Simulation summary

MnCrFe8B4Si2 (space group I4/m, no. 87) by LDA (remark: doubtful: it includes the strain energy of another functional's geometry) → energy of mixing ΔE_mix (reference states: MnFe4B2Si and CrFe4B2Si, both in space group I4/mcm) 2.266 meV per atom